First-principles data

optB86b-vdW predicts that Ag₃BiSe₄ [Pmn2₁] has a density of states within about 0.4 eV of the Fermi level of 0.572 states/eV per atom.

evGW0@PBEsol predicts that SrLiAgO2 [P-4m2] has a calculated band gap of 3.07 eV.

r2SCAN meta-GGA gives the Pt₂NiCu₃ (001) surface [I4₁/amd] (16.5 Å thick) a mean distance to the nearest neighbour of 2.559 Å, a distance between the film's outermost nuclei of 14.58 Å and a shortest distance between two atoms of 2.533 Å.

HSE06 hybrid DFT gives the Y₂RhSi₂ (010) surface [C2/m] (8.3 Å thick) a work function of 3.82 eV.